Computed values

| formula | system | functional | remark | initial-state contribution to the In 1s binding energy shift from the average over In atoms in the defect-free film [eV] | In 1s binding energy shift in the initial-state approximation, relative to the same atom without the defect [eV] |
|---|---|---|---|---|---|
| amorphous InGaZnO4 with a low mass density of 5.53 g cm⁻³ | In atom (bonded to 4 O; to 5 O without the defect; 2.51 Å from the defect) at an O vacancy holding one H (charge -1; as H on metal; the missing O was bonded to 4 In; nearest metals In at 1.9 Å, In at 2.0 Å, In at 2.5 Å, In at 2.7 Å and Ga at 3.6 Å) | r2SCAN | not checked against measurements; a learned potential made the glass; metals trap two of the electrons, and in HSE06 such forms are almost never as stable as charge +1; includes a lasting rearrangement of the glass; without the cell's charged background, about 0.2 eV higher per unit of positive charge; with the core hole its sign may differ | 0.17 | 0.24 |